First-principles data

Formula & System & Theory & Remark & Result \\
\hline
the reaction Al(CH3)2Cl* + TaCl5* → Al(CH3)2Cl2* + TaCl4* on Al-terminated Al3Ta(110) & - & harmonic transition-state theory on optB88-vdW//rev-vdW-DF2 & the same calculation in rev-vdW-DF2 missed its lab check on barriers; the program warned about an electronic state; further bonds break past the saddle & log10 of the backward rate constant in site⁻¹ s⁻¹ at 300 °C and unit coverages 0.1 \\
amorphous SiO2 with 4.1 OH per nm² & reaction O-H* + MoO2Cl2 → O-MoO2Cl* + HCl at a full inhibitor layer of trimethoxy(phenyl)silane (bound by SiPh(OMe)3 + H* → SiC8H11O2* + CH4O; 2.1 per nm²), less one molecule per cell,, 1.45 nm² cell, gas at 10 Pa & transition-state theory on optB88-vdW//r²SCAN+rVV10 & not checked against measurements; one patch of a glass that a learned potential made; the reference layer relaxed to a lower form; the slab has a lower form; with estimated vibrations & Arrhenius activation energy at 400 °C, relative to the adsorbed state 0.87 eV; log10 of the forward rate constant from the adsorbed state (s⁻¹) at 400 °C 6.7; lg(k_rev/s⁻¹), T = 400 °C 10.7; Arrhenius activation energy for product desorption into the gas phase at 400 °C 0.39 eV; log10 of the desorption rate constant of the gaseous product in s⁻¹ at 400 °C 12.5; log10 of the reaction probability at 400 °C -3.1 \\
CHCHCH(ads) → CHCHC(ads) + H(ads) on Si-terminated tetragonal WSi2(112) & - & rev-vdW-DF2 & - & length of the breaking C-H bond in the transition state 1.62 angstrom; imaginary frequency of the transition state (magnitude, rigid slab) 925 1/cm; net QTAIM charge on the adsorbate in the transition state -2.13 e; ZPE correction to the forward barrier -0.13 eV \\
gas-phase ion-pair dissociation e⁻ + SO2Br2 → SOBr2⁺ + O⁻ + e⁻ & - & ωB97M-V//ωB97X-D3(BJ) & not checked against measurements & reaction threshold energy from thermochemistry at 0 K 12.70 eV \\